Formula  Space group  System  lab value  Functional  Remark  Result
wurtzite silicon carbide  -  under biaxial strain of +0.75% in the (11-20) plane  unstrained SiC (2H, P63mc): refractive index 2.6686 (at 500 nm)  HSE06+BSE  -  BSE refractive index at 589 nm 2.741
KBrF2  P63/mmc  -  -  HSE06 hybrid DFT  -  calculated lowest direct band-gap energy E_dir 4.355 eV; hole eff. mass (directional harmonic avg.) 2.276 m₀; second-order elastic constant C11 22.99 GPa; second-order elastic constant C12 10.55 GPa; second-order elastic constant C13 14.31 GPa; second-order elastic constant C33 34.03 GPa
AlB3NAs3  Pm  -  -  PET-OMat-S (machine-learned potential)  without LO-TO splitting  maximum zone-center phonon frequency (no LO-TO splitting) 935 cm-1
Na2CuPS4  I-42m  -  -  r2SCAN meta-GGA  doubtful  hole eff. mass (directional harmonic avg.) 1.510 m₀
TaAuPtNi  I-4m2  -  -  DFT-LDA  -  average DOS within approximately ±0.2 eV of the Fermi level 0.708 states/eV per atom; avg. Fermi velocity vF 2.706 10⁵ m/s
Pb2SeTe  Pmm2  +2.4% uniaxial strain along [010], other dimensions held  -  PET-MAD-S 1.6 (machine-learned potential)  -  lowest zone-center optical phonon frequency (negative if imaginary) -58.16 cm-1
TiOs2Sn  Fm-3m  -  -  PET-MAD-S 1.6 (machine-learned potential)  -  lowest zone-center optical phonon frequency (negative if imaginary) 181.7 cm-1
ordered NbGa0.5Al1.5  R-3m  at 9 GPa  -  r²SCAN+SOC  -  average DOS within approximately ±0.2 eV of the Fermi level 0.511 states/eV per atom